Simulation summary

At the transition-state theory on rev-vdW-DF2//r2SCAN+rVV10 level, the reaction Hf(NMe2)4 → Hf(NMe2)3* + NMe2* (Hf(NMe2)4 = tetrakis(dimethylamido)hafnium) at a full inhibitor layer of diethyl disulfide (bound by Et2S2 → 2 C2H5S*; 2.5 per nm²), less one molecule per cell, on clean Ru(0001) (1.57 nm² supercell, gas pressure 10 Pa) (remark: not checked against measurements; the product can fall back, so it assumes a further step that takes 1 s; with estimated vibrations) shows a log₁₀ of the net reaction rate per surface site (s⁻¹) at 150 °C, side reactions ignored of -10.1, a log₁₀ of the net reaction rate per surface site (s⁻¹) at 250 °C, side reactions ignored of -12.0 and a log₁₀ of the net reaction rate per surface site (s⁻¹) at 350 °C, side reactions ignored of -13.2.
According to transition-state theory on rev-vdW-DF2//r2SCAN+rVV10, the reaction [C6H6N]* + TiI4 → I* + [C6H6N]TiI3 at a full inhibitor layer of aniline (bound by aniline → C6H6N* + ½ H2; 5.4 per nm²), less one molecule per cell, on clean Cu(111) (1.48 nm² supercell, gas pressure 10 Pa) (remark: not checked against measurements; a lower path may exist; from a constrained structure, not a true saddle; the final products' energy is unknown; with estimated vibrations) has a log₁₀ of the net reaction rate per surface site (s⁻¹) at 250 °C, side reactions ignored of -21.9, a log₁₀ of the net reaction rate per surface site (s⁻¹) at 400 °C, side reactions ignored of -17.2 and a log₁₀ of the net reaction rate per surface site (s⁻¹) at 550 °C, side reactions ignored of -14.1.
According to transition-state theory on optB88-vdW//r2SCAN+rVV10, the reaction Mo(PhEt)(PhEt·H)* + H2 → MoH(PhEt)(PhEt·H)* + H* (with that H on an atom that held the fragment) on amorphous Ta2O5 surface with an OH density of 4.7 nm⁻² and chemisorbed O-Mo(PhEt)(PhEt·H)* formed when Mo(PhEt)2 reacts at O-H* with H transferred to one ethylbenzene ligand (1.27 nm² supercell, gas pressure 10 Pa) (remark: not checked against measurements; a higher saddle may lie on the way; a lower path may exist; includes a rearrangement of the surface; one patch of a glass that a learned potential made; the adsorbed and transition states count from slightly different forms of the surface; the precursor's own reaction is doubtful; the product can fall back, so it assumes a further step that takes 1 s; the reference surface isn't in its lowest form; the slab has a lower form; the surface rearranged as it relaxed; with estimated vibrations) has a log₁₀ of the net reaction rate per surface site (s⁻¹) at 150 °C, side reactions ignored of -21.4, a log₁₀ of the net reaction rate per surface site (s⁻¹) at 250 °C, side reactions ignored of -19.0, a log₁₀ of the net reaction rate per surface site (s⁻¹) at 350 °C, side reactions ignored of -17.4 and a log₁₀ of the net reaction rate per surface site (s⁻¹) at 450 °C, side reactions ignored of -16.2.
According to transition-state theory on optB88-vdW//r2SCAN+rVV10, the reaction O-H* + HfCl4 → O-HfCl3* + HCl at a full inhibitor layer of (dimethylamino)trimethylsilane (bound by SiMe3(NMe2) + H* → SiC3H9* + C2H7N; 3.1 per nm²) on (-111) facet of monoclinic HfO2 bearing 2.3 terminal and 2.3 bridging hydroxyl (OH) groups per square nanometer (1.31 nm² supercell, gas pressure 10 Pa) (remark: not checked against measurements; a higher saddle may lie on the way; an unconfirmed saddle; other bonds change too; with estimated vibrations) has a log₁₀ of the net reaction rate per surface site (s⁻¹) at 150 °C, side reactions ignored of -33.0, a log₁₀ of the net reaction rate per surface site (s⁻¹) at 250 °C, side reactions ignored of -27.0 and a log₁₀ of the net reaction rate per surface site (s⁻¹) at 350 °C, side reactions ignored of -22.9.
According to transition-state theory on ωB97M-V//r2SCAN+rVV10, the reaction [C9H21NO3Si]H* + HfCl4 → [C9H21NO3Si]HfCl3* + HCl at a full inhibitor layer of (3-aminopropyl)triethoxysilane (bound by APTES → SiC9H22NO3* + H*; 1.7 per nm²) on a-Si3N4 with 4.3 NH2/nm² and 4.3 NH/nm² (1.16 nm² supercell, gas pressure 10 Pa) (remark: not checked against measurements; from a constrained structure, not a true saddle; its edge-sharing tetrahedra may be unusually reactive; one patch of a glass that a learned potential made; the products lie above the transition state; the reference layer relaxed to a lower form; the slab has a lower form; with estimated vibrations) has a log₁₀ of the net reaction rate per surface site (s⁻¹) at 150 °C, side reactions ignored of -9.1, a log₁₀ of the net reaction rate per surface site (s⁻¹) at 250 °C, side reactions ignored of -4.8 and a log₁₀ of the net reaction rate per surface site (s⁻¹) at 350 °C, side reactions ignored of -1.9.
According to transition-state theory on r2SCAN+rVV10, the reaction [CH3O3S]* + Mo(CO)6 → [CH3O3S]Mo(CO)5* + CO at a full inhibitor layer of methanesulfonic acid (bound by MeSO3H → CH3SO3* + ½ H2; 5.6 per nm²), less one molecule per cell, on bare TiN(100) (1.78 nm² cell, gas at 10 Pa) (remark: not checked against measurements; with estimated vibrations) has a log₁₀ of the net reaction rate per surface site (s⁻¹) at 150 °C, side reactions ignored of -9.3, a log₁₀ of the net reaction rate per surface site (s⁻¹) at 250 °C, side reactions ignored of -7.9 and a log₁₀ of the net reaction rate per surface site (s⁻¹) at 350 °C, side reactions ignored of -6.9.
At the transition-state theory on HSE06-D3(BJ)//r2SCAN+rVV10 level, the reaction O-[C3H9Si]* + AlHMe2 → O-AlHMe* + [C3H9Si]Me (AlHMe2 = hydridodimethylaluminium) at a full inhibitor layer of (dimethylamino)trimethylsilane (bound by SiMe3(NMe2) + H* → SiC3H9* + C2H7N; 2.8 per nm²), less one molecule per cell, on amorphous SiO2 surface bearing 4.1 OH groups per nm² (1.45 nm² supercell, gas pressure 10 Pa) (remark: not checked against measurements; one patch of a glass that a learned potential made; the slab has a lower form; with estimated vibrations) shows a log₁₀ of the net reaction rate per surface site (s⁻¹) at 150 °C, side reactions ignored of -10.9, a log₁₀ of the net reaction rate per surface site (s⁻¹) at 250 °C, side reactions ignored of -9.1 and a log₁₀ of the net reaction rate per surface site (s⁻¹) at 350 °C, side reactions ignored of -7.9.
According to transition-state theory on optB88-vdW//r2SCAN+rVV10, the reaction C2H5S* → C2H5* + S* at a full inhibitor layer of diethyl disulfide (bound by Et2S2 → 2 C2H5S*; 2.7 per nm²) on clean W(110) (surface cell area 1.48 nm²) (remark: r2SCAN+rVV10 missed its lab check on layers' densities and losses; the loss may only thin the layer; the product can fall back, so it assumes a further step that takes 1 s; the products may lie far above their lowest places; with estimated vibrations) has a log₁₀ of the net reaction rate per surface site (s⁻¹) at 150 °C, side reactions ignored of 9.1, a log₁₀ of the net reaction rate per surface site (s⁻¹) at 250 °C, side reactions ignored of 7.3, a log₁₀ of the net reaction rate per surface site (s⁻¹) at 350 °C, side reactions ignored of 6.1 and a log₁₀ of the net reaction rate per surface site (s⁻¹) at 450 °C, side reactions ignored of 5.2.
According to transition-state theory on r2SCAN+rVV10, the reaction [C6H6N]* + WOCl4 → Cl* + [C6H6N]WOCl3 at a full inhibitor layer of aniline (bound by aniline + OH* → C6H6N* + H2O; 4.5 per nm²), less one molecule per cell, on amorphous Al2O3 with 7.2 OH per nm² (1.11 nm² cell, gas at 10 Pa) (remark: not checked against measurements; from a constrained structure, not a true saddle; one patch of a glass that a learned potential made; the slab has a lower form; with estimated vibrations) has a log₁₀ of the net reaction rate per surface site (s⁻¹) at 250 °C, side reactions ignored of -3.1, a log₁₀ of the net reaction rate per surface site (s⁻¹) at 400 °C, side reactions ignored of -2.6 and a log₁₀ of the net reaction rate per surface site (s⁻¹) at 550 °C, side reactions ignored of -2.2.
According to transition-state theory on r2SCAN+rVV10, the reaction O-H* + Ru(cymene)(chd) → O-Ru(chd)(cymene·H)* (Ru(cymene)(chd) = (1,3-cyclohexadiene)(p-cymene)ruthenium) on hydroxylated monoclinic ZrO2(-111), with 4.5 bridging OH per nm² (1.33 nm² cell, gas at 10 Pa) (remark: this method missed its lab check on sticking probabilities; a lower path may exist; the product can fall back, so it assumes a further step that takes 1 s; with estimated vibrations) has a log₁₀ of the net reaction rate per surface site (s⁻¹) at 150 °C, side reactions ignored of -17.5, a log₁₀ of the net reaction rate per surface site (s⁻¹) at 250 °C, side reactions ignored of -17.0, a log₁₀ of the net reaction rate per surface site (s⁻¹) at 350 °C, side reactions ignored of -16.8 and a log₁₀ of the net reaction rate per surface site (s⁻¹) at 450 °C, side reactions ignored of -16.5.
According to transition-state theory on optB88-vdW//r2SCAN+rVV10, the reaction Hf(NMe2)4 → Hf(NMe2)3* + NMe2* (Hf(NMe2)4 = tetrakis(dimethylamido)hafnium) on bare RuO2(110) (1.18 nm² cell, gas at 10 Pa) (remark: r2SCAN+rVV10 missed its lab check on sticking probabilities; an upper limit; its electronic state is in doubt; no saddle was found; r2SCAN+rVV10's magnetism here may be an artefact) has a log₁₀ of the net reaction rate per surface site (s⁻¹) at 150 °C, side reactions ignored of 4.1, a log₁₀ of the net reaction rate per surface site (s⁻¹) at 250 °C, side reactions ignored of 4.1, a log₁₀ of the net reaction rate per surface site (s⁻¹) at 350 °C, side reactions ignored of 4.0 and a log₁₀ of the net reaction rate per surface site (s⁻¹) at 450 °C, side reactions ignored of 4.0.
At the transition-state theory on rev-vdW-DF2//r2SCAN+rVV10 level, the reaction C8H17S* → C8H16 + SH* at a full inhibitor layer of 1-octanethiol (bound by OctSH → C8H17S* + ½ H2; 5.9 per nm²) on bare Mo(110) (1.54 nm² cell) (remark: r2SCAN+rVV10 missed its lab check on layers' densities and losses; a higher saddle may lie on the way; with estimated vibrations) shows a log₁₀ of the net reaction rate per surface site (s⁻¹) at 150 °C, side reactions ignored of -8.5, a log₁₀ of the net reaction rate per surface site (s⁻¹) at 250 °C, side reactions ignored of -4.3, a log₁₀ of the net reaction rate per surface site (s⁻¹) at 350 °C, side reactions ignored of -1.5 and a log₁₀ of the net reaction rate per surface site (s⁻¹) at 450 °C, side reactions ignored of 0.6.